| Formula | Symmetry | Method | Lowest ω_opt(Γ) (< 0 if imaginary) [cm-1] |
|---|---|---|---|
| Au2 Ge1 S1 Te2 | P3m1 | PBEsol | -110.2 |